[GW (G0W0 from LDA)] B3 MgO: calculated minimum vertical band gap = 6.058 eV; vs measured: MgO (rocksalt, Fm-3m): band gap = 7.5 eV (direct)
[DFT (LDA)] LaPdGe2Si (I4mm): V/N = 18.8 Å3/atom
[DFT-r2SCAN] Ta3OsRu2Fe3Zn3 (Imm2) (remark: doubtful: it includes the strain energy of another functional's geometry): mixing enthalpy with respect to F-43m TaRuFeZn and F-43m TaOsFeZn = -1.087 meV/atom
[DFT-HSE06] Pd₃In (R-3m, rhombohedral): electronic density of states near the Fermi level (within about 0.4 eV) = 0.527 states/eV per atom
[revTPSS] ordered Ge₀.₁₂₅Si₀.₈₇₅ (I-42m, tetragonal), (001) in-plane biaxial strain of +1%: V/N = 20.5 Å3/atom
[r²SCAN+SOC] Pb4Sn2S2TeSe3 (C2) (remark: doubtful: it includes the strain energy of another functional's geometry): mixing enthalpy with respect to Imm2 Pb₂SnSSe₂ and Imm2 Pb₂SnSTe₂ = 6.502 meV/atom
[DFT-PBEsol] Y₄NS₃ (I4/mmm, tetragonal): V/N = 19.0 Å3/atom
[HISS] KTaP₂ (I-42d, tetragonal): calculated Eg = 1.38 eV
[DFT (LDA)] Mg₂ZnAs₂ (P3m1, trigonal): V/N = 19.4 Å3/atom
[DFT-PBEsol] Zn₂CdS₂Se (Cmc2₁, orthorhombic): ω_max(Γ) of the simulation cell = 324.1 cm-1
[DFT-PBEsol] HfMoGe (Pnma, orthorhombic), (010) in-plane biaxial strain of -0.5%: electronic density of states near the Fermi level (within about 0.4 eV) = 0.456 states/eV per atom, energy relative to the unstrained structure = 0.661 meV/atom, average in-plane normal stress (+ tensile, − compressive) = -1.302 GPa
[DFT-HSE06] ordered Si₀.₅Sn₀.₅O₂ (P2₁/c, monoclinic): calculated minimum vertical band gap = 4.055 eV